Simulation summary

Task: estimate the PBEsol on HSE06 geometries result for Ir on Hf's site in monoclinic HfO2 [P21/c] (charge +2, spin 3/2, about C1 symmetry, nucleus: O with 1 Ir at 1.99 Å and 3 Hf at 2.21 to 2.40 Å, 1.99 Å from the atom with the most spin) (remark: the ground state is unsure).
Answer: a_iso(¹⁷O) -2.66 MHz, uniaxial hyperfine constant b of the oxygen-17 nucleus (A∥ = a + 2b) 3.97 MHz, ¹⁷O nuclear quadrupole coupling e²Qq/h -4.30 MHz and atomic spin population (Voronoi partitioning) 0.143 electrons

Q: What does PBEsol on HSE06 geometries give for Al-site Ta in sapphire (Al2O3) (charge +1, spin 1/2, about C1 symmetry, nucleus: O with 3 Al at 1.86 to 2.04 Å and 1 Ta at 2.09 Å, 2.09 Å from the atom with the most spin)?
A: The a_iso(¹⁷O) is -4.05 MHz, the uniaxial hyperfine constant b of the oxygen-17 nucleus (A∥ = a + 2b) is -5.00 MHz, the ¹⁷O nuclear quadrupole coupling e²Qq/h is 2.63 MHz and the atomic spin population (Voronoi partitioning) is 0.048 electrons.

Q: What does PBEsol on HSE06 geometries give for Zr-site Tc in m-ZrO2 (charge 0, spin 3/2, about C1 symmetry, nucleus: O with 3 Zr at 2.08 to 2.16 Å, 2.77 Å from the atom with the most spin)?
A: The a_iso(¹⁷O) is -6.21 MHz, the uniaxial hyperfine constant b of the oxygen-17 nucleus (A∥ = a + 2b) is -1.84 MHz, the ¹⁷O nuclear quadrupole coupling e²Qq/h is 1.38 MHz and the atomic spin population (Voronoi partitioning) is 0.040 electrons.

Q: What does HSE06 give for the Fe-F pair (Fe_Ga–F_O) in beta-Ga2O3 [C2/m, no. 12] (charge +1, spin 5/2, on the O site with 3 Ga at a mean 1.91 Å and the Ga site with 6 O at a mean 2.00 Å, about C1 symmetry, nucleus: O with 3 Ga at 1.87 to 2.12 Å and 1 Fe at 1.98 Å, 1.98 Å from the atom with the most spin)?
A: The a_iso(¹⁷O) is -12.6 MHz, the uniaxial hyperfine constant b of the oxygen-17 nucleus (A∥ = a + 2b) is -3.53 MHz, the ¹⁷O nuclear quadrupole coupling e²Qq/h is -2.35 MHz, the quadrupolar asymmetry parameter ηQ is 0.18, the atomic spin population (Voronoi partitioning) is 0.129 electrons and the PAW-sphere s spin population of the atom is 0.008 electrons.